Calculated properties

The Hᵢ-V_Mo complex in 2H-molybdenum disulphide was studied in HSE06, where its pairing energy ((V_Mo–Hᵢ)⁰ from V_Mo⁻ + Hᵢ⁺, > 0 is attractive) equals 1.65 eV, its pairing energy ((V_Mo–Hᵢ)⁻ from V_Mo²⁻ + Hᵢ⁺, > 0 is attractive) equals 2.09 eV and its pairing energy ((V_Mo–Hᵢ)²⁻ from V_Mo²⁻ + Hᵢ⁰, > 0 is attractive) equals 2.12 eV. The Nb_Hf-La_Hf complex in monoclinic hafnia was studied in PBE0, where its pairing energy ((La_Hf–Nb_Hf)⁺ from La_Hf⁰ + Nb_Hf⁺, > 0 is attractive) equals 0.24 eV, its pairing energy ((La_Hf–Nb_Hf)⁰ from La_Hf⁻ + Nb_Hf⁺, > 0 is attractive) equals 0.39 eV, its pairing energy ((La_Hf–Nb_Hf)⁻ from La_Hf⁻ + Nb_Hf⁰, > 0 is attractive) equals 0.13 eV and its pairing energy ((La_Hf–Nb_Hf)²⁻ from La_Hf⁻ + Nb_Hf⁻, > 0 is attractive) equals -0.12 eV. Within PBE0, Ge on La's site next to Hf on La's site in hexagonal La2O3 in P-3m1 (remark: the host may rearrange around Ge_La–Hf_La(0)) is found to have a pairing energy ((Ge_La–Hf_La)⁰ from Ge_La⁻ + Hf_La⁺, > 0 is attractive) of 0.53 eV. The Liᵢ-V_Si complex in alpha-quartz silica was studied in PBE0 (remark: v_Si(-3) may not be converged), where its pairing energy ((V_Si–Liᵢ)²⁻ from V_Si³⁻ + Liᵢ⁺, > 0 is attractive) equals 5.17 eV. Within HSE06, the V_N-B_Si complex in β-silicon nitride (remark: B_Si–v_N(-4) can rearrange into a lower defect; the host may rearrange around B_Si–v_N(-4); B_Si–v_N(-4) may not be converged) is found to have a pairing energy ((B_Si–V_N)⁴⁻ from B_Si⁻ + V_N³⁻, > 0 is attractive) of -1.71 eV. Within HSE06, the Al_Hf-Al_Hf complex in ordered Hf₀.₅Zr₀.₅O₂ in Pc, no. 7 (an ordered alloy) is found to have a pairing energy ((Al_Hf–Al_Hf)²⁻ from Al_Hf⁻ + Al_Hf⁻, > 0 is attractive) of 0.13 eV. Within HSE06, the Hᵢ-V_W complex in 2H-tungsten disulfide (remark: v_W(-3) may not be converged) is found to have a pairing energy (n-type limit, EF = Ec, > 0 is attractive) of 1.99 eV. Al on Ga's site next to N on O's site in InGaZnO4 in P2/m (an ordered alloy) was studied in PBE0 (remark: Al_Ga–N_O(+5) may not be converged; N_O(+5) may not be converged), where its pairing energy ((Al_Ga–N_O)⁵⁺ from Al_Ga⁰ + N_O⁵⁺, > 0 is attractive) equals -0.06 eV.